## Ga2O3 (space group #12), β-gallia-type structure, axes b < c < a, β = 104°, in uniaxial strain normal to (001), lateral lattice held
DFT-r2SCAN results
Cauchy stress at 1.2% tensile strain: 4.21 GPa
Cauchy stress at 3% tensile strain: 9.99 GPa
Cauchy stress at 6% tensile strain: 18.9 GPa
Cauchy stress at 7.5% tensile strain: 22.8 GPa
Cauchy stress at 9% tensile strain: 26.4 GPa

## GaN (space group P63mc), wurtzite structure, in uniaxial strain normal to (0001), lateral lattice held
RPBE results
Cauchy stress at 15% tensile strain: 22.8 GPa

## TaN (space group #187), WC-type structure, in tension along [2-1-10], other stresses relaxed
DFT-PBEsol results
Cauchy stress at 1% tensile strain: 5.67 GPa
Cauchy stress at 2.5% tensile strain: 13.7 GPa
Cauchy stress at 5% tensile strain: 25.7 GPa
Cauchy stress at 7.5% tensile strain: 35.9 GPa
Cauchy stress at 10% tensile strain: 44.3 GPa
Cauchy stress at 12.5% tensile strain: 51.0 GPa

## Si (space group #227), ordered substitutional alloy with Sb occupying 1/16 of the Si sites, neutral Si15Sb cell of symmetry F-43m, in tension along [111], other stresses relaxed
RPBE results
Cauchy stress at 1% tensile strain: 1.26 GPa
Cauchy stress at 2.5% tensile strain: 3.16 GPa
Cauchy stress at 5% tensile strain: 6.32 GPa
Cauchy stress at 7.5% tensile strain: 9.40 GPa
Cauchy stress at 10% tensile strain: 11.9 GPa
Cauchy stress at 12.5% tensile strain: 13.4 GPa